Simulation summary

## amorphous SiO₂ with 4.1 OH groups per square nanometer, reaction O-H* + O-Sn(NMe2)3* → (O)2Sn(NMe2)2* + HNMe2 (later ligand exchange; following O-H* + Sn(NMe2)4 → O-Sn(NMe2)3* + HNMe2; the grafted Sn is bonded to one O of the surface), 1.45 nm² cell
RPBE//r²SCAN+rVV10 results
remark: r2SCAN+rVV10 missed its lab check on barriers; one patch of a glass that a learned potential made
activation barrier: 0.28 eV
Ea,rev (from adsorbed products): 0.55 eV
ΔE‡_overall, largest rise from any state to a subsequent one, desorption step included: 0.28 eV

## H-terminated Si(111) with one H per top-layer Si atom, etch step (*Si)GeH2F → *SiH + GeHF(g) (GeHF leaving), 1.15 nm² cell
rev-vdW-DF2//r²SCAN+rVV10 results
remark: r2SCAN+rVV10 missed its lab check on barriers; a higher saddle may lie on the way; other bonds change too; the products lie above the transition state; the saddle covers only a later part of the step
activation barrier: 0.93 eV
max_(i<j) (Ej − Ei) along the reaction path, including desorption: 1.33 eV